Computed values

formula & space group & case & method & result \\
\hline
Ag2AlSn3Ge3 & Pmma & no spin & r²SCAN & volume 24.7 Å³ per atom \\
UReO$_6$ & P2$_1$/c & - & r²SCAN+rVV10 & density 6.88 g/cm³; energy above competing phases 35 meV/atom; cohesive energy 6.36 eV/atom \\